Calculations on Be$_2$Nb$_2$O$_7$ (C2/c) with HSE06 yield a calculated band gap E$_g$ of 3.17 eV.

With the Bethe-Salpeter equation (on r2SCAN's bands), we obtain for Na$_2$Pt (Pn$\bar{3}$m) a BSE-calculated electron–hole binding energy of the lowest-lying spin-singlet exciton of 0.473 eV, a ΔE$_{ST}$ of 287.2 meV, an oscillator strength of the first bright exciton along its strongest polarization direction of 0.4 per nm³, a first bright exciton's total oscillator strength of 0.39 per nm³, an energy of the first non-dark singlet exciton relative to the lowest singlet of 35 meV and an energy separation from S$_1$ to the first bright excitonic state of 35 meV.

Calculations on fluorite-type RaF$_2$ with PBE0 yield an electronic contribution to the dielectric constant of 2.23, a lowest optical phonon frequency ω$_{opt}$(Γ) of 160 cm⁻¹ and a highest optical phonon frequency for q → 0 including the nonanalytic term of 310 cm⁻¹.

Calculations on y-Y$_2$Si$_2$O$_7$ with r²SCAN yield an incompressibility of 116 GPa. Experiment gives Y2Si2O7 (γ, P21/c) a bulk modulus of 112 GPa (ceramic).

With r²SCAN, we obtain for the (10-14) surface of LuCu2Zn2P3 (R-3m) a work function φ of 3.76 eV.

Calculations on TiNb2Al (Ama2) with r²SCAN yield an atomic volume of 17.2 Å³ per atom.

With r²SCAN, we obtain for the (11-22) surface of TmNb3O6 (P6322) (remark: may be polar) a specific surface energy of 1.98 J m-2.

Calculations on the (0 1 0) face of HgTa$_3$O$_7$F$_3$ (Amm2) with r²SCAN yield a specific surface energy of 1.14 J m-2.

Calculations on Ti$_2$O$_3$ (Fddd) with r2SCAN+U yield an incompressibility of 150 GPa. When Ti2O3 (α-Al2O3 type, R-3c) is measured, the bulk modulus is 206.44 GPa (296 K, isothermal, Hill average of single-crystal constants, ultrasonic pulse).

Calculations on Mg$_2$VO$_3$ (Immm) with r2SCAN+U yield a maximum magnetic moment on an individual atom of 2.18 μ_B, a magnetisation μ$_{0M}$ of 0.00 T and a magnetic energy difference ΔE = E$_{other}$ − E$_{FM}$ (lowest-energy other order) of -173 meV per magnetic atom.

With r²SCAN, we obtain for FeRu$_5$B$_{12}$ (Pmm2) a ρ$_{calc}$ of 7.26 g/cm^3, an energy above the convex hull of competing phases of 23 meV atom⁻¹, a cohesive energy (E$_{coh}$) of 6.40 eV atom⁻¹ and a DOS at the Fermi level of 0.21 per eV per atom.

With r2SCAN+rVV10, we obtain for AgCuInGaTe4 (I-4) a largest principal value of the r2SCAN BTE lattice thermal conductivity tensor at 300 K of 3.67 W/(m K).

Calculations on In$_4$AsP$_3$ (P$\bar{4}$3m) with phonons at Γ and the response to a field (r2SCAN+rVV10) yield a static relative permittivity supplied to AMSET of 13.1 and an effective polar optical phonon energy of 39 meV.

With r²SCAN, we obtain for LaBS$_3$ (Pna2$_1$) an incompressibility of 55 GPa.

With PBEsol, we obtain for Ca$_{12}$N (P$\bar{3}$m1) an incompressibility of 22 GPa.

Calculations on the (11$\bar{2}$0) face of GeSiN$_2$ (P3m1) with r2SCAN+rVV10 yield a specific surface energy of 0.87 J m-2.

With r²SCAN, we obtain for Cu2AuGa8 (P4/mmm) an E$_{form}$ of -0.07 eV atom⁻¹.

Calculations on BaHgSnP2 (Cc) (temperature: 600, bands: hse06, carriers: holes, doping: 19) with perturbation theory (r2SCAN) yield a high-frequency dielectric constant used as input to AMSET of 13.5.

With r²SCAN, we obtain for HgBe$_4$I$_{10}$ (C2/m) an ion-clamped dielectric constant (r²SCAN) of 3.49.

With AMSET without the carriers' screening of phonons (r2SCAN's bands fitted to HSE06's, with spin-orbit coupling), we obtain for AgScSe2 (P3m1) (temperature: 900, bands: hse06, carriers: electrons, doping: 19) an electron mobility at 900 K (AMSET) of 4 cm2/V·s, an AMSET electron mobility along the second-best axis at 900 K of 5 cm2/V·s, a relative contribution of polar optical phonons to electron scattering in the pure crystal at 900 K of 92 %, a 1/τ$_{POP}$ (electrons, pure crystal, 900 K) of 380.7 per ps, an electron mobility at n = 10¹⁹ cm⁻³ and 900 K (AMSET) of 4 cm2/V·s and an AMSET n-type conductivity at 900 K for n = 10¹⁹ cm⁻³ of 6 S/cm.

Calculations on tetragonal Cs2HgSnTe4 (I-42m, no. 121) with r2SCAN+rVV10 yield a G-modulus of 10 GPa and a tensile modulus of 26 GPa.

Calculations on AgCuIn$_2$S$_4$ (I$\bar{4}$) with r²SCAN yield a ρ$_{calc}$ of 4.81 g/cm^3, an energy above the convex hull of competing phases of 6 meV atom⁻¹ and a cohesive energy (E$_{coh}$) of 3.52 eV atom⁻¹.

Calculations on HgCdTe$_2$ (I$\bar{4}$2d) with r2SCAN with spin-orbit coupling yield a bandgap computed using r2SCAN with SOC of 0.07 eV.

With r²SCAN, we obtain for ScHf5C6 (P4/mmm) a ρ$_{calc}$ of 11.16 g/cm^3, an energy above the convex hull of competing phases of 36 meV atom⁻¹, a cohesive energy (E$_{coh}$) of 7.76 eV atom⁻¹ and a DOS at the Fermi level of 0.22 per eV per atom.

Calculations on Ba$_6$CdMn$_4$O$_{15}$ (R32) (temperature: 300) with Boltzmann equation in PET-OMat, on a structure that the potential relaxed and DFT didn't yield a wave-like tunneling fraction of κ$_L$ at 300 K from the Boltzmann transport equation with a machine learning potential of 22.70 %, a Γ$_{4ph}$/Γ$_{total}$ of heat-carrying modes (300 K, BTE, ML potential) of 6.3 %, a phonon mean free path at 50% cumulative lattice thermal conductivity at 300 K (BTE, machine-learning potential) of 16.6 nm, a MLIP lattice thermal conductivity in the a direction at 300 K from the phonon BTE of 1.53 W/(m K), a lattice thermal conductivity along the b axis at 300 K from the Boltzmann transport equation with a machine-learning potential of 1.53 W/(m K) and a c-axis phonon thermal conductivity κ$_{ph}$ at T = 300 K (Boltzmann transport equation, MLFF) of 2.66 W/(m K).

With r²SCAN, we obtain for NiRhO3 (R-3) a calculated band gap E$_g$ of 0.00 eV.

Calculations on Na$_2$CaTe (I4/mmm) with r2SCAN+rVV10 yield a net magnetic moment μ of 0.00 μB per atom.

With r²SCAN, we obtain for TaW$_2$Si$_4$N$_9$ (P3m1) an E$_{form}$ of -1.10 eV atom⁻¹.

Calculations on K$_2$InGaSn$_4$ (P2$_1$) with r2SCAN's bands fitted to HSE06's (with spin-orbit coupling) yield an E$_{CBM}$ − E$_{VBM}$ of the bands used (HSE06+SOC) of 0.56 eV.

With the Boltzmann equation for a metal (on r2SCAN's electron-phonon coupling, with PBEsol's spin-orbit correction), we obtain for TiSiTe (P4/nmm) (spin-orbit: if heavy) (remark: relaxed again to a c axis 8% longer than its try's) a resistivity due to phonon scattering at 300 K, calculated with the r2SCAN functional and any correction for spin-orbit interaction of 21.56 μΩ·cm and an electron mean free path λ at 300 K (r2SCAN, with any SOC correction) of 13.1 nm.

Calculations on Ag$_2$CdSnTe$_4$ (I$\bar{4}$) (temperature: 300) with r²SCAN yield a largest principal value of the r2SCAN BTE lattice thermal conductivity tensor at 300 K of 1.39 W/(m K), a direction-averaged phonon thermal conductivity of the isotopically pure crystal at 300 K from the Boltzmann transport equation with r2SCAN of 1.36 W/(m K), a relative weight of four-phonon processes in the scattering of heat-conducting phonons at 300 K (r2SCAN Boltzmann transport) of 30.5 %, a phonon mean free path at 50% cumulative lattice thermal conductivity at 300 K (BTE, r2SCAN) of 77.9 nm, a r2SCAN-BTE κ$_l$ ∥ a at 300 K of 1.33 W/(m K) and a κ$_{lat}$,b (300 K, BTE, r2SCAN) of 1.33 W/(m K).

With r2SCAN+rVV10, we obtain for ZnSnO2 (Cmc21) a calculated E$_g$ (direct) of 2.41 eV.